At the DFT (r2SCAN) level, GeRh5Sn (No. 123) shows an interband imaginary permittivity ε″ at 0.5 eV of 94, an interband imaginary permittivity ε″ at 0.75 eV of 71, an interband imaginary permittivity ε″ at 1 eV of 46, an interband imaginary permittivity ε″ at 1.25 eV of 39, an interband imaginary permittivity ε″ at 1.5 eV of 28 and an interband imaginary permittivity ε″ at 2 eV of 21. According to DFT (r2SCAN), Ag4Sr5Zn (No. 123) has an interband imaginary permittivity ε″ at 0.5 eV of 22, an interband imaginary permittivity ε″ at 0.75 eV of 12, an interband imaginary permittivity ε″ at 1 eV of 7.8, an interband imaginary permittivity ε″ at 1.25 eV of 5.2, an interband imaginary permittivity ε″ at 1.5 eV of 4.6 and an interband imaginary permittivity ε″ at 2 eV of 7.5. According to DFT (r2SCAN), AuCa2Sr3 (No. 71) has an interband imaginary permittivity ε″ at 3 eV of 1.8 and an interband imaginary permittivity ε″ at 5 eV of 1.9. According to DFT (r2SCAN), Ag5Ga5Sr2 (No. 47) has an interband imaginary permittivity ε″ at 0.5 eV of 66, an interband imaginary permittivity ε″ at 0.75 eV of 45, an interband imaginary permittivity ε″ at 1 eV of 26, an interband imaginary permittivity ε″ at 1.25 eV of 24, an interband imaginary permittivity ε″ at 1.5 eV of 20 and an interband imaginary permittivity ε″ at 2 eV of 15. At the DFT (r2SCAN) level, GaPtY2 (No. 11) shows an interband imaginary permittivity ε″ at 3 eV of 6.2 and an interband imaginary permittivity ε″ at 5 eV of 8.6. According to DFT (r2SCAN), AgInMg (No. 187) has an interband imaginary permittivity ε″ at 0.5 eV of 74, an interband imaginary permittivity ε″ at 0.75 eV of 39, an interband imaginary permittivity ε″ at 1 eV of 19, an interband imaginary permittivity ε″ at 1.25 eV of 19, an interband imaginary permittivity ε″ at 1.5 eV of 25 and an interband imaginary permittivity ε″ at 2 eV of 31. At the DFT (r2SCAN) level, Cu6Ga2Zn (No. 12) shows an interband imaginary permittivity ε″ at 3 eV of 10 and an interband imaginary permittivity ε″ at 5 eV of 7.1. According to DFT (r2SCAN), CuIrZn4 (No. 63) has an interband imaginary permittivity ε″ at 0.5 eV of 32, an interband imaginary permittivity ε″ at 0.75 eV of 36, an interband imaginary permittivity ε″ at 1 eV of 32, an interband imaginary permittivity ε″ at 1.25 eV of 25, an interband imaginary permittivity ε″ at 1.5 eV of 24 and an interband imaginary permittivity ε″ at 2 eV of 22.